| formula | symmetry | method | perceptual lightness L* | CIELAB a* | b* value | chroma C* |
|---|---|---|---|---|---|---|
| NiSc2As2 | P6_3mc | r²SCAN | 72 | -1 | 2 | 3 |
| ruthenium monoboride | Immm | r²SCAN | 68 | 3 | -2 | 3 |
| Y2MoRu5B2 | P4/mbm | r²SCAN | 80 | -1 | 0.00 | 1 |
| PtNbTe5 | Cmcm | r2SCAN+rVV10 | 72 | -2 | 1 | 2 |
| Ga5Pd4Ca2 | Fmmm | r²SCAN | 78 | 2 | 6 | 7 |
| La6PdAg | I4/mmm | r²SCAN | 82 | -1 | 0.00 | 1 |
| BiAg5Se6 | C2/m | r²SCAN | 65 | 12 | -2 | 12 |
| InHfPd2 | P4/mmm | r²SCAN | 76 | 3 | 12 | 13 |
| CoTaSi | P2_1/m | r²SCAN | 78 | 0.00 | 2 | 2 |
| ScCu3Te4 | P-43m | r2SCAN+rVV10 | 52 | -6 | -20 | 21 |
| CrAlSi | Fdd2 | r²SCAN | 71 | 2 | 1 | 2 |
| BiMoS | C2/m | r2SCAN+rVV10 | 75 | 0.00 | 1 | 1 |
| Hf6PtSb2 | P-62m | r²SCAN | 78 | 1 | 3 | 4 |
| ZnAu5Mg | P4/mmm | r²SCAN | 92 | -2 | 15 | 15 |
| Ir5VSc2B2 | P4/mbm | r²SCAN | 78 | -1 | 2 | 2 |
| Ga9Ru5Sr2 | I4/mmm | r²SCAN | 77 | -3 | 9 | 9 |
| ZnCuNi2 | P4/mmm | r²SCAN | 82 | -2 | 8 | 8 |
| Ta5W | C2/m | r²SCAN | 72 | 3 | -2 | 3 |
| AlNbTa2B8 | P6/mmm | r²SCAN | 79 | 2 | 6 | 6 |
| Rh7Yb4As6 | Im-3m | r²SCAN | 76 | -1 | 0.00 | 1 |
| TaInSe2 | P-6m2 | r²SCAN | 69 | -9 | 3 | 10 |
| AgTh3C | Cmcm | r²SCAN | 82 | 2 | 3 | 4 |
| AlIr2YCa | Imm2 | r²SCAN | 73 | 4 | 4 | 6 |
| InCuIrSc | F-43m | r²SCAN | 71 | 6 | -3 | 7 |